Calculated properties

β-Si$_3$N$_4$, chromium at the silicon position (Cr$_\text{Si}$), M$_{tot}$ = 1 μ_B at q = +1, M$_{tot}$ = 2 μ_B at q = 0 / HISS (remark: such values missed their lab check) / reorganization energy in charge state +1, from the optimized geometry of charge state 0: 0.70 eV / Huang–Rhys factor in charge state +1, starting from the geometry of charge state 0: 7.8 / effective phonon frequency ħΩ for charge state +1 in the +1/0 configuration coordinate diagram: 79 meV / reorganization energy in charge state 0, from the optimized geometry of charge state +1: 0.78 eV / Huang–Rhys factor in charge state 0, starting from the geometry of charge state +1: 8.6 / effective phonon frequency ħΩ for charge state 0 in the +1/0 configuration coordinate diagram: 81 meV
free pair of neutral cobalt and bismuth atoms, lowest electronic state found, unrestricted calculation / scalar-relativistic ωB97M-V (remark: unlike r2SCAN's) / net number of unpaired electrons at 1 Å: 0.00 / net number of unpaired electrons at 1.6 Å: 2 / net number of unpaired electrons at 2.2 Å: 2
indium zinc oxide (amorphous, 5 In per 1 Zn), O atom (bonded to 4 In at 2.12 to 2.35 Å), pristine structure from quench run 2 / LAK on r2SCAN geometries (remark: such values missed their lab check; a learned potential made the glass) / nuclear quadrupole coupling constant C_Q of ¹⁷O: 2.28 MHz
gas-phase reaction [GaMe3]2 → 2 GaMe3 / PBE0-D3(BJ) / Δ$_{diss}$H(298 K): 27.3 kJ mol⁻¹ / reaction entropy at 298 K and 1 bar: 191 J/(mol K)
CH$_3$C(CH)CHC(CH$_2$)CH$_3$ on Ru(10-15) / rev-vdW-DF2 (remark: this method missed its lab check) / ΔE$_{form}$ (ref. CH$_4$(g) and H$_2$(g)): 4.16 eV
gas-phase dissociative electron attachment e⁻ + HfF3(NMe2) → HfF3⁻ + NMe2 / ωB97M-V//ωB97X-D3(BJ) (remark: not checked against measurements) / thermochemical threshold at 0 K: 2.88 eV
GaP, interstitial hydrogen atom (H$_\text{i}$), charge -1, defect conc. 1E20 cm-3, w/o free-carrier scattering / HSE06 (partly with r2SCAN force constants) + T-matrix and Boltzmann transport (remark: the same calculation in r2SCAN missed its lab check on dopants that give free carriers; the defect's scattering is probably a little low; may not be converged in the phonon mesh) / thermal conductivity (lattice part, 200 K): 60.5 W m-1 K-1 / thermal conductivity (lattice part, 400 K): 32.9 W m-1 K-1 / thermal conductivity (lattice part, 600 K): 23.3 W m-1 K-1
the reaction Ir(C2H4)(Cp)* → Ir(Cp)* + C2H4* on Ir(211) / harmonic transition-state theory on r2SCAN+rVV10//rev-vdW-DF2 (remark: the same calculation in rev-vdW-DF2 missed its lab check on barriers) / log10 of the forward rate constant in s⁻¹ at 200 °C: 11.3 / log10 of the forward rate constant in s⁻¹ at 300 °C: 11.7 / log10 of the forward rate constant in s⁻¹ at 400 °C: 12.0 / log10 of the reverse rate constant in s⁻¹ at 300 °C, per site at unit coverages: 2.3
gas-phase reaction ZrH2 → ZrH + H / a collision-limit estimate on PBE0-D3(BJ) (remark: not checked against measurements; a ground state's spin is unsure; spin-orbit coupling is treated only roughly) / log₁₀ of the upper-bound high-pressure-limit rate coefficient in s⁻¹ at 200 °C: -15.7 / log₁₀ of the upper-bound high-pressure-limit rate coefficient in s⁻¹ at 300 °C: -10.3 / log₁₀ of the upper-bound high-pressure-limit rate coefficient in s⁻¹ at 400 °C: -6.4
zinc-blende SiGe (space group F-43m), interstitial Co, an ordered alloy, net spin 2 μB at charge +1 and 3 μB at charge 0 / HISS (remark: such values missed their lab check) / reorganization energy in charge state +1, from the optimized geometry of charge state 0: 0.01 eV / Huang–Rhys factor in charge state +1, starting from the geometry of charge state 0: 0.34 / effective phonon frequency ħΩ for charge state +1 in the +1/0 configuration coordinate diagram: 33 meV / reorganization energy in charge state 0, from the optimized geometry of charge state +1: 0.01 eV / Huang–Rhys factor in charge state 0, starting from the geometry of charge state +1: 0.33 / effective phonon frequency ħΩ for charge state 0 in the +1/0 configuration coordinate diagram: 32 meV
the aqueous equilibrium [Zn(H2O)6]²⁺ + C5H5N ⇌ [Zn(C5H5N)(H2O)5]²⁺ + H2O, ligand, in any protonation state: pyridine / LC-ωPBE-D3(BJ)/SMD//B3LYP-D4 with no outer waters (remark: the same calculation in ωB97M-V/SMD missed its lab check; the method's mean absolute error on like measurements is 8.8 log units) / lg K for complex formation at 25 °C: 3.0
amorphous phase of In-Ga-Zn-O with 1:1:2 cation stoichiometry, In atom (with a share of the trapped electrons; neighbours O at 2.14, 2.27, 2.31 and 2.50 Å; nearest metal In at 2.93 Å; 2.01 Å from the defect) at an O vacancy (charge 0; the missing O was bonded to 2 In and 1 Ga; nearest metals In at 2.0 Å, In at 2.4 Å, Ga at 2.6 Å, Zn at 3.1 Å and In at 3.8 Å) / LAK on r2SCAN geometries (remark: such values missed their lab check, which had only other elements; a learned potential made the glass) / C_Q(¹¹⁵In): -318 MHz / electric-field-gradient (EFG) asymmetry η: 0.19
clean GaAs(001)-c(4×4)α, neutral In atom on Ga's site, 1.28 nm² cell / rev-vdW-DF2//r2SCAN+rVV10 (remark: r2SCAN+rVV10 missed its lab check) / E$_{seg}$(9→1), top layer, negative = favourable: -0.21 eV / segregation energy from the ninth atomic layer to the third atomic layer (negative if favourable): -0.16 eV / segregation energy from the ninth atomic layer to the fifth atomic layer (negative if favourable): 0.00 eV / segregation energy from the ninth atomic layer to the seventh atomic layer (negative if favourable): -0.02 eV
amorphous SiO$_2$ with a methylated surface, used as a model of SiOCH, having 2.8 Si-CH$_3$ and 1.4 OH per square nanometer, TaCl5 adsorbed on a full inhibitor layer of (dimethylamino)trimethylsilane (bound by SiMe3(NMe2) + H* → SiC3H9* + C2H7N; 0.7 per nm²), 1.45 nm² slab cell, gas phase at 10 Pa / transition-state theory on HSE06-D3(BJ)//r2SCAN+rVV10 (remark: not checked against measurements; one patch of a glass that a learned potential made; the slab may have a lower form; with estimated vibrations) / log10 θ$_{eq}$ of the intact molecule at 400 °C, neglecting reactions: -8.3
GaN, vacancy–indium defect pair (V$_\text{N}$–In$_\text{Ga}$), M$_{tot}$ = 0 μ_B at q = +3, M$_{tot}$ = 1 μ_B at q = +2 / HSE (remark: such barriers missed their lab check, and real ones can be far lower) / Marcus barrier height for electron trapping at the defect with charge +3: 1.64 eV / hole capture barrier E$_b$ (classical, CCD, initial charge state q = +2): 0.18 eV / ΔE$_b$ for h⁺ capture (Marcus), initial charge state +2: 0.18 eV
P63mc phase of ZnO incorporating 1.2×10²¹ Mo atoms per cm³ in place of 2.78% of its Zn atoms, ordered doping, neutral 3m-symmetry centers, lattice parameters constrained to undoped r2SCAN values, excluding spin-orbit coupling / HSE06 on r2SCAN geometries (remark: not checked against measurements) / Fermi energy measured from the bottom of the conduction band in the dopant-free host with as many added electrons and a uniform neutralizing background: 1.751 eV
interstitial H in amorphous In-Zn oxide (In:Zn = 1:5), mean over 10 sites with 2 Zn around the site, Fermi level at the conduction band minimum, against ½H2 / HSE (remark: a learned potential made the glass; not checked against measurements) / ΔE$_f$ for q = -1, considering only hydridic H for q = -1: 1.18 eV
layered hexagonal (held flat) AlN with Zn on 16.7% of the cation sites and Ti on 16.7% of the cation sites, stress-free, one quasi-random Al32Zn8Ti8N48 cell / r2SCAN+rVV10 (remark: not checked against measurements) / lattice constant a: 3.342 Å / lattice constant c: 4.239 Å
Ti$_2$AlC (space group P6$_3$/mmc), copper diffusion by exchange with a vacancy, substituting for Al, as a complex with a vacant Al site / r²SCAN (remark: this method missed its lab check) / activation energy of diffusion at a fixed vacancy concentration: 0.81 eV
dipolar dissociation (DD) channel e⁻ + AlFI$_2$ → F⁻ + [AlI$_2$]⁺ + e⁻ (gas phase) / ωB97M-V//ωB97X-D3(BJ) (remark: not checked against measurements) / thermochemical threshold at 0 K: 10.27 eV
indium gallium oxide (amorphous, 1 In per 2 Ga), O atom (bonded to 3 Ga; 2.82 Å from the defect) at interstitial H (charge +1; as a hydroxyl; nearest metals Ga at 2.5 Å, Ga at 2.5 Å, Ga at 2.7 Å, Ga at 3.3 Å and Ga at 3.5 Å) / LAK on r2SCAN geometries (remark: such values missed their lab check; a learned potential made the glass) / nuclear quadrupole coupling constant C_Q of ¹⁷O: 3.79 MHz
gas-phase dissociative electron attachment e⁻ + Cu(OtBu) → Cu⁻ + OtBu / r2SCAN-D4//ωB97X-D3(BJ) (remark: not checked against measurements) / thermochemical threshold at 0 K: 1.41 eV
Mo(110) with half a monolayer of O adsorbed at three-fold hollows in a (2×1) pattern, surface Mo atom (bonded to 2 O and 10 Mo, and to Cl of the adsorbate; 1.1 Å below the adsorbate-free surface's top heavy atom; one of 2 alike) beside reacted TiCl4 (split into Cl2Ti (on Mo and O) and 2 × Cl (on Mo)), adsorption density 0.89 nm⁻² / r2SCAN+rVV10 (remark: other products may be lower) / shortest Mo–O bond length: 2.04 Å / largest bonded Mo–O distance: 2.09 Å / min. Mo-Mo bond distance: 2.69 Å / largest bonded Mo–Mo distance: 3.17 Å / surface–adsorbate Mo–Cl bond length: 2.59 Å
MoCl$_5$···(CH$_3$)$_3$CNH$_2$ reactant complex on the gas-phase protonolysis pathway to Mo((CH$_3$)$_3$CNH)Cl$_4$ + HCl, total electron spin 1/2 / PW6B95-D3(BJ)//ωB97X-D3(BJ) (remark: not checked against measurements) / H − H(separated reactants) at 298 K: -114.7 kJ mol⁻¹
indium zinc oxide (amorphous, 1 In per 3 Zn), O atom (bonded to 1 In and 3 Zn; 2.87 Å from the defect) at interstitial H (charge -1; as H on metal; nearest metals Zn at 1.6 Å, Zn at 1.8 Å, Zn at 1.8 Å, Zn at 2.5 Å and Zn at 3.3 Å) / r²SCAN (remark: such values missed their lab check; a learned potential made the glass; usually not the lowest form at this charge) / nuclear quadrupole coupling constant C_Q of ¹⁷O: 3.24 MHz / electric-field-gradient (EFG) asymmetry η: 0.56
Si, copper–zinc defect pair (Cu$_\text{i}$–Zn$_\text{Si}$), charge 0, spin 1/2, about Cs symmetry, nucleus: Si with 4 Si at 2.35 to 2.36 Å, 3.86 Å from the atom with the most spin, mean of 2 alike / r2SCAN on HSE06 geometries / net spin within the atom's Voronoi cell: 0.024 electrons
AlBr$_2$I* → AlBrI* + Br* step on the Al-terminated γ-TiAl(110) slab / harmonic transition-state theory on rev-vdW-DF2 (remark: this method missed its lab check on barriers) / log10 of the forward rate constant in s⁻¹ at 200 °C: 11.8 / log10 of the forward rate constant in s⁻¹ at 300 °C: 11.9 / log10 of the forward rate constant in s⁻¹ at 400 °C: 12.0 / log10 of the reverse rate constant in s⁻¹ at 300 °C, per site at unit coverages: 11.8 / log10 of the reactive sticking coefficient at 300 °C: 0.0
PF$_3$(ads) on Rh(211), A = 1.07 nm² / r2SCAN+rVV10//rev-vdW-DF2 (remark: a forced packing, past saturation; the slab's lower magnetic state isn't used) / average E$_{ads}$ at 7.5 adsorbates/nm², negative for exothermic adsorption: -1.61 eV
gaseous Ir(NH3), name: ammineiridium / ωB97M-V without VV10//ωB97X-D3(BJ) (remark: not checked against measurements) / average static electronic dipole polarizability: 10.1 Å^3
monoclinic HfO$_2$, sulfur–carbon defect pair (S$_\text{O}$–C$_\text{O}$), charge +1, at a 3-fold site of O, C1 symmetry, local vibrational mode: the only one, shared by the defect's C and S / r²SCAN (remark: may lie within the host's longitudinal optical band) / KE(defect C)/KE(mode): 0.76 / KE(defect S)/KE(mode): 0.19
an interstitial O2 molecule in amorphous In-Ga-Zn oxide (In:Ga:Zn = 1:2:1), at a site beside a void where it rests at charge 0 as a triplet O2 molecule, with O bonded to no metal, and O bonded to no metal, Fermi level at the conduction band minimum, against O2 gas / r²SCAN (remark: a learned potential made the glass; not checked against measurements, and a related check on crystals missed; without dispersion; one site in one model; includes a lasting rearrangement of the glass) / charged-state formation energy (q = -2): -1.02 eV
SiC (space group P6$_3$mc), interstitial helium at the (0001) quadruple Shockley stacking fault, (4,4) in Zhdanov notation,, 4H, Zhdanov sequence running toward the Si face, q = 0, with respect to the defect's lowest-energy site in the bulk / HSE06 on r2SCAN geometries (VASP) (remark: not checked against measurements) / site energy at 0.1 Å from the fault center toward the anion face, next to 3 Si and 3 C: -0.004 eV